Computed values

transition state of the gas-phase reaction MoH2Cp2 + Si(OCH3)(OSiH3)3 → MoH(CH3O)Cp2 + SiH(OSiH3)3, singlet path; second reactant: a molecular model of a methoxy group; surface modeled: silica; ωB97X-D3(BJ); r(Mo–H) for the bond being broken 2.27 Å; Mayer bond order (MBO) of the Mo–H bond being broken 0.23; r(Si–O) for the bond being broken 1.71 Å; Mayer bond order (MBO) of the Si–O bond being broken 0.84; length of the forming Mo–O bond 2.56 Å; Mo–O Mayer bond order (forming bond) 0.17